Calculated properties

Q: What does DFT-PBEsol give for FeNiB (Ima2)?
A: The longest Fe–X distance (X = first-shell neighbor) is 2.685 Å.